Simulation summary

r²SCAN+rVV10 run on Ge3TeSe2 [P3m1] finished: density = 5.74 g/cm³, energy above competing phases = 56 meV/atom, cohesive energy = 3.47 eV/atom
the study of a defect (r²SCAN+rVV10, against HSE06's band edges) run on rhombohedral BiSbTe3 [R3m, no. 160], O(i) finished: defect's formation energy in mid-gap, under the growth that favours it = 1.18 eV, interstitial's formation energy in mid-gap, from its element = -1.02 eV
r2SCAN meta-GGA run on CuAlP2S6 [R3] finished: density-of-states mass of the electrons = 0.46 mₑ, density-of-states mass of the holes = 5.19 mₑ, electrons' least distance to the next band, among the states near their edge = 1.06 eV, electron mass in the lightest direction = 0.26 mₑ, electron mass in the heaviest direction = 1.61 mₑ, distance from the electrons' edge to the other spin's = 0.00 eV
revTPSS run on orthorhombic intermetallic Ta4NbRe3 [Pmmm, no. 47] finished: volume = 16.3 Å³ per atom
r2SCAN meta-GGA run on L21 Ru2MnGa finished: energy of the cheapest swap of two unlike atoms = 1.01 eV
r2SCAN meta-GGA run on Hf5Al2C3 [R-3m], (01-15) surface finished: surface energy = 2.18 J/m²
r2SCAN meta-GGA run on cubic Ti8N8H [F-43m, no. 216], non-spin-polarized finished: volume = 9.1 Å³ per atom
r²SCAN, from the elastic constants run on rocksalt NbC finished: longitudinal sound speed of a polycrystal = 8.79 km/s, shear sound speed of a polycrystal = 5.27 km/s, Debye temperature from the elastic constants = 771 K; vs experiment: Debye temperature 742 K (from elastic constants, per gram-atom basis, average or preferred value)
r2SCAN meta-GGA run on IrCuGe24Si32P6 [P1] finished: volume = 20.7 Å³ per atom
r²SCAN+U run on monoclinic Ni15CoSi8O32 [C2/m, no. 12] finished: volume = 9.4 Å³ per atom
r²SCAN+rVV10 run on monoclinic LaAs2P3 [P2_1/m, no. 11] finished: volume = 22.1 Å³ per atom
r2SCAN meta-GGA run on tetragonal Mn8Ge (manganese germanide) [I4/mmm, no. 139], non-spin-polarized finished: formation energy = 0.44 eV per atom
r²SCAN+rVV10 run on orthorhombic intermetallic CaPdIn4 [Cmcm, no. 63] finished: magnetic moment = 0.00 μB per atom
r2SCAN meta-GGA run on TiVN [P4/nmm] finished: formation energy = -1.35 eV per atom
r2SCAN meta-GGA run on orthorhombic Ti5Ge4 (titanium germanide) [Pnma, no. 62], (010) surface plane finished: surface energy = 1.64 J/m²
HSE06 hybrid DFT run on AgGa24B7N32 [P1] finished: calculated band gap = 0.64 eV